First-principles data

We ran PBEsol on Ba-doped polar orthorhombic Hf0.75Zr0.25O2 (Pca2₁) with Ba on 3.12% of cation sites and charge-compensating vacancies on 1.56% of O sites (stress-free, one quasi-random Hf23Zr8BaO63 cell) (remark: not checked against measurements) and found that its tr(ε_∞)/3 is 5.21. When the polar Pca2₁ phase of ZrO2 with 12.5 cat.% Nb and N on 6.25% of anion sites (stress-free, one quasi-random Zr28Nb4O60N4 cell) is calculated with r2SCAN (remark: not checked against measurements), the tr(ε_∞)/3 is 5.47. When Hf0.5Zr0.5O2:N in the monoclinic P21/c phase, N on 6.25% of the anion sublattice, compensating V_O on 3.12% of sites (stress-free, one quasi-random Hf16Zr16O58N4 cell) is calculated with LDA (remark: not checked against measurements), the tr(ε_∞)/3 is 5.29. We ran LDA on the tetragonal (P42/nmc) phase of Hf0.5Zr0.5O2 doped with Gd on 6.25% of cation sites, with 1.56% of the O sites vacant for charge compensation (clamped to the polar phase's (001) plane at +1% biaxial strain, in its own lowest orientation, one quasi-random Hf15Zr15Gd2O63 cell) (remark: not checked against measurements; the tetragonal cell is distorted, and is tetragonal only on average) and found that its tr(ε_∞)/3 is 5.23. When the tetragonal (P42/nmc) phase of ZrO2 doped with La on 12.5% of cation sites, with 3.12% of the O sites vacant for charge compensation (clamped to the polar phase's (111) plane at -2% biaxial strain, in its own lowest orientation, one quasi-random Zr28La4O62 cell) is calculated with LDA (remark: not checked against measurements; the tetragonal cell is distorted, and is tetragonal only on average), the tr(ε_∞)/3 is 5.45. We ran HSE06 on tetragonal (P42/nmc) Hf0.5Zr0.5O2 with Al on 6.25% of the cation sites, compensating vacancies on 1.56% of the O sites and uncompensated vacancies on 3.12% of the O sites (stress-free, one quasi-random Hf15Zr15Al2O61 cell) (remark: not checked against measurements; the cell is held, and may deform if free) and found that its tr(ε_∞)/3 is 4.80. When the tetragonal (P42/nmc) phase of ZrO2 doped with La on 6.25% of cation sites, with 1.56% of the O sites vacant for charge compensation (clamped to the polar phase's (001) plane at -2% biaxial strain, in its own lowest orientation, one quasi-random Zr30La2O63 cell) is calculated with PBEsol (remark: not checked against measurements; the tetragonal cell is distorted, and is tetragonal only on average), the tr(ε_∞)/3 is 5.50. When polar orthorhombic ZrO2 (space group Pca2_1) with 9.38% of the cations replaced by Sc and 9.38% by V (stress-free, one quasi-random Zr26Sc3V3O64 cell) is calculated with LDA (remark: not checked against measurements), the tr(ε_∞)/3 is 5.84.